compound; space group; method; formation energy [eV per atom]
Gd1 In3 O6; P21/c, monoclinic; DFT (r2SCAN); -2.29